Simulation summary

| Compound | Space group | Case | Functional | Remark | Result |
|---|---|---|---|---|---|
| monoclinic TiTeSe2 | Pm, monoclinic | - | HSE06+D3(BJ) | doubtful: the average over energy may be far from the value at the Fermi level itself, and can even change the other way | DOS within ~0.2 eV of E_F 0.097 states/eV per atom |
| CoPt5Zn4 | P4/mmm | -0.5% biaxial strain in the (001) plane | DFT-PBEsol | - | DOS within ~0.2 eV of E_F 0.434 states/eV per atom; degree of spin polarisation around E_F -39.04 %; highest spin moment of any atom 1.988 Bohr magnetons; strain energy 0.465 meV/atom; average in-plane stress (σ_xx + σ_yy)/2 (tensile > 0) -1.163 GPa |
| trigonal Nb6C | P-31m, trigonal | on the lattice of Zr6C | DFT (LDA) | - | DOS within ~0.2 eV of E_F 1.193 states/eV per atom |
| Ti6InSn | Pm-3 | - | v2-sregTM | - | DOS within ~0.2 eV of E_F 1.513 states/eV per atom |
| GdCoGe3 | I4mm | - | DFT-HSE06 | - | DOS within ~0.2 eV of E_F 0.244 states/eV per atom; degree of spin polarisation around E_F -3.06 %; highest spin moment of any atom 7.106 Bohr magnetons |
| orthorhombic RuNi5 | Amm2, orthorhombic | +2.4% biaxial strain in the (010) plane | DFT-PBEsol | - | DOS within ~0.2 eV of E_F 1.751 states/eV per atom; degree of spin polarisation around E_F -49.54 %; highest spin moment of any atom 0.774 Bohr magnetons; strain energy 14.84 meV/atom; average in-plane stress (σ_xx + σ_yy)/2 (tensile > 0) 8.989 GPa |
| tetragonal WFe3Si2 | P4/mmm, tetragonal | at 12 GPa | r2SCAN+rVV10 | - | DOS within ~0.2 eV of E_F 0.382 states/eV per atom |
| tetragonal MnPtRh2 | P4/mmm, tetragonal | at 2.5 GPa | DFT-r2SCAN | - | DOS within ~0.2 eV of E_F 1.151 states/eV per atom; mean Fermi speed 3.531 10⁵ m/s; degree of spin polarisation around E_F 31.01 %; highest spin moment of any atom 3.960 Bohr magnetons |